Calculated properties

| crystal | symmetry | method | remark | result | experiment |
|---|---|---|---|---|---|
| Er2TeO6 | #136 | hybrid DFT (HSE06) | 4f levels left out | calculated minimum direct energy gap 4.80 eV; calculated fundamental gap including spin–orbit effects 4.80 eV | - |
| cadmium beryllium telluride (Cd3BeTe4) | #215 | hybrid DFT (HSE06) | - | calculated minimum direct energy gap 2.03 eV; calculated density 5.61 g cm⁻³; energy relative to competing phases 37 meV atom⁻¹ | - |
| rock-salt SrO | #225 | r2SCANh | - | calculated minimum direct energy gap 4.69 eV; calculated fundamental gap including spin–orbit effects 4.59 eV; calculated density 5.03 g cm⁻³; energy relative to competing phases -834 meV atom⁻¹ | smallest direct gap = 5.79 eV (NaCl structure, 2 K, at X), band gap = 5.7 eV, density = 5.02 g/cm³ |
| ordered Ga0.5Al0.5Te | #187 | hybrid DFT (HSE06) | - | calculated minimum direct energy gap 2.11 eV; calculated density 4.34 g cm⁻³; energy relative to competing phases 15 meV atom⁻¹ | - |